Calculated properties

RPA+ on r2SCAN's orbitals gives Ag hopping between interstitial positions in BN (hexagonal, net charge 0, unpaired electrons: 1) (remark: The program warned of lost_moment; this method missed its lab check) a hopping barrier within the (0 0 1) plane of 0.05 eV.
CCSD(T) embedded in RPA+ gives Cr hopping between interstitial positions in SiC (4H, net charge 0) (remark: At the highest saddle the closed shell isn't the lowest electronic state; If the spin changes on the way, to 2 unpaired electrons, the barrier in r2SCAN in the smaller cell could be as low as 3.01 eV; If the spin changes on the way, to 4 unpaired electrons, the barrier in r2SCAN could be as low as 2.60 eV; If the spin changes on the way, to 4 unpaired electrons, the barrier in HSE06 could be as low as 2.50 eV; this method missed its lab check) a hopping barrier within the (0 0 1) plane of 3.55 eV.
hybrid DFT (HSE06) gives Br hopping between interstitial positions in HfO<sub>2</sub> in No. 29 (polar orthorhombic, singly positive) an energy barrier for migration along [1 0 0] of 1.29 eV.
RPA+ on HSE06's orbitals predicts that the Sc–vacancy pair moving on the Al sublattice in AlN (triply negative) (remark: this method missed its lab check) has a hopping barrier within the (0 0 1) plane of 2.46 eV.
hybrid DFT (HSE06) gives Sb migration by the interstitial mechanism in InP in F-43m (zinc-blende, charge +3) a 3D migration energy barrier E<sub>m</sub> of 0.92 eV.
RPA+ on HSE06's orbitals gives Ar hopping between interstitial positions in GaP (net charge 0) an energy barrier for migration in three dimensions of 0.91 eV.
hybrid DFT (HSE06) predicts that the Ga–vacancy pair moving on the Al sublattice in Al<sub>2</sub>O<sub>3</sub> in No. 12 (θ-phase, triply negative) has an energy barrier for migration along [0 1 0] of 2.67 eV and a highest saddle-point energy for solute jumps of 2.67 eV.
DFT (r2SCAN) gives Ta hopping between interstitial positions in GaN (triply positive) (remark: In r2SCAN a form with the displaced host atom further from the guest, or the host further rearranged, lies up to 0.2 eV below the lowest compact form) a barrier to migration along the (0 0 1) plane of 1.42 eV and an upper limit on E<sub>mig</sub> for 3D diffusion of 1.81 eV.
hybrid DFT (HSE06) predicts that In hopping between interstitial positions in ZrO<sub>2</sub> (monoclinic, triply positive) (remark: this method missed its lab check) has a hopping barrier within the (-1 0 2) plane of 2.03 eV.
DFT (r2SCAN) gives As hopping between interstitial positions in In<sub>2</sub>O<sub>3</sub> in No. 206 (bixbyite, triply positive) a 3D migration energy barrier E<sub>m</sub> of 1.62 eV.
hybrid DFT (HSE06) predicts that Ge hopping between interstitial positions in LaAlO<sub>3</sub> in No. 167 (rhombohedral, net charge +4) has an energy barrier for migration along [1 2 -1] of 1.51 eV.
DFT (r2SCAN) predicts that Cr hopping between interstitial positions in BeO in No. 186 (wurtzite, net charge 0, unpaired electrons: 4) has a 3D migration energy barrier E<sub>m</sub> of 1.62 eV.
CCSD(T) embedded in RPA+ predicts that Mg hopping between interstitial positions in Si<sub>2</sub>N<sub>2</sub>O (orthorhombic, doubly positive) (remark: this method missed its lab check) has a migration energy barrier in the [0 0 1] direction of 0.69 eV.
hybrid DFT (HSE06) predicts that the Zn–vacancy pair moving on the Ga sublattice in GaAs (net charge -4) (remark: The guest and the vacancy have formal charges of one sign, so they may repel, and be kept together only by the definition) has a 3D migration energy barrier E<sub>m</sub> of 2.05 eV and a highest saddle-point energy for solute jumps of 1.58 eV.
r2SCAN on a learned potential's paths gives Al hopping between interstitial positions in MgAl<sub>2</sub> in No. 141 (path: the easiest) a migration energy of 0.00 eV.
r2SCAN on a learned potential's paths gives Sr hopping between interstitial positions in α-SrAl<sub>2</sub>O<sub>4</sub> (ion charge: 2, path: the easiest) a migration energy of 1.27 eV.
CCSD(T) embedded in RPA+ predicts that Al hopping between interstitial positions in BAs (zinc-blende, singly positive) (remark: In r2SCAN a form with the displaced host atom further from the guest, or the host further rearranged, lies up to 0.7 eV below the lowest compact form; The region's orbitals weren't clearly set apart from the rest in both structures, so the two regions may not be alike; this method missed its lab check) has an energy barrier for migration in three dimensions of 0.86 eV.
hybrid DFT (HSE06) predicts that He migration by the interstitial mechanism in CdTe in F-43m (zinc-blende, charge 0) has a 3D migration energy barrier E<sub>m</sub> of 0.38 eV.
hybrid DFT (HSE06) predicts that Cl migration by the vacancy mechanism in Y2O3 in Ia-3 (bixbyite, on O's site, paired with a vacancy of O, charge +1) (remark: At the highest saddle the closed shell isn't the lowest electronic state; If the spin changes on the way, to 2 unpaired electrons, the barrier in r2SCAN could be as low as 2.29 eV) has a 3D migration energy barrier E<sub>m</sub> of 2.50 eV and a highest saddle-point energy for solute jumps of 2.18 eV.
RPA+ on r2SCAN's orbitals gives Cu hopping between interstitial positions in SrTiO<sub>3</sub> (tetragonal, doubly positive, unpaired electrons: 1) (remark: this method missed its lab check) an energy barrier for migration in three dimensions of 1.87 eV.
RPA+ on HSE06's orbitals predicts that C migration by the interstitial mechanism in Si3N4 (β-phase, charge -2) (remark: this method missed its lab check) has a migration energy barrier in the [0 0 1] direction of 1.68 eV.
r2SCAN on a learned potential's paths gives Ti vacancy migration in Ti<sub>3</sub>NbC<sub>2</sub> in No. 166 (path: the easiest) a migration energy of 2.56 eV.
RPA+ on r2SCAN's orbitals predicts that Fe hopping between interstitial positions in C (diamond-cubic, net charge 0, unpaired electrons: 2) has an energy barrier for migration in three dimensions of 0.94 eV.
hybrid DFT (HSE06) predicts that Ru hopping between interstitial positions in Y<sub>3</sub>Al<sub>5</sub>O<sub>12</sub> in No. 230 (garnet, singly positive, unpaired electrons: 1) has an energy barrier for migration along [1 1 1] of 0.87 eV.
DFT (r2SCAN) gives the Cd–vacancy pair moving on the Mg sublattice in MgO (doubly negative) (remark: this method missed its lab check) an energy barrier for migration in three dimensions of 2.07 eV.
hybrid DFT (HSE06) gives In migration by the interstitial mechanism in AlAs (zinc-blende, charge +3) an energy barrier for migration in three dimensions of 1.52 eV.
hybrid DFT (HSE06) gives N migration by the interstitial mechanism in HfSiO4 in I41/amd (zircon-type, charge -3) an energy barrier for migration along [0 1 0] of 1.66 eV.
CCSD(T) embedded in RPA+ gives Ar migration by the interstitial mechanism in SnO2 (rutile, charge 0) (remark: this method missed its lab check) a migration energy barrier in the [0 0 1] direction of 0.22 eV.
RPA+ on r2SCAN's orbitals gives the F–vacancy pair moving on the O sublattice in ZnO (triply positive) (remark: The guest and the vacancy have formal charges of one sign, so they may repel, and be kept together only by the definition; The lowest form's or the saddle's largest moves, in the smaller cell and then in HSE06, add up to over 0.8 Å, so HSE06's value is less sure; this method missed its lab check) a hopping barrier within the (0 0 1) plane of 1.39 eV.
hybrid DFT (HSE06) predicts that Cu hopping between interstitial positions in GaSb (singly positive) has a 3D migration energy barrier E<sub>m</sub> of 0.12 eV.
DFT (r2SCAN) predicts that Ga migration by the vacancy mechanism in NiSi in Pnma (orthorhombic, on Ni's site, paired with a vacancy of Ni) has an energy barrier for migration along [0 1 0] of 2.25 eV, a highest saddle-point energy for solute jumps of 1.15 eV and an upper limit on E<sub>mig</sub> for 3D diffusion of 2.43 eV.
RPA+ on r2SCAN's orbitals gives H hopping between interstitial positions in ordered Hf<sub>0.5</sub>Zr<sub>0.5</sub>O<sub>2</sub> (ordered ferroelectric, singly positive) (remark: this method missed its lab check) a hopping barrier within the (0 1 0) plane of 0.88 eV.